Formula; Space group; System; Functional; Remark; Result
Sc4As3S; Cmmm; -; optB86b-vdW; doubtful: it includes the strain energy of another functional's geometry; formation energy from the elements -1.6 eV/atom
barium yttrium oxide (BaY2O4); Fd-3m; -; r2SCAN; -; m_h* (harmonic average over directions) 1.434 m₀
W3Nb2Ta; P4/mmm; -; AM05; -; DOS within ~0.4 eV of E_F 0.710 states/eV per atom
MgZr2Rh; P4mm; at 4.5 GPa; r2SCAN; -; "a-axis length 3.217 angstrom; c lattice constant 7.283 angstrom; mass density 6.823 g/cc; mean NN distance 2.821 angstrom; shortest Rh nearest-neighbour distance 2.732 angstrom; maximum distance from Rh to its first-shell neighbors 2.741 angstrom"